Calculated properties

At the HSE06 hybrid DFT level, W3Ru4Ti (I4/mmm) shows a mean atomic volume of 14.6 Å³/atom.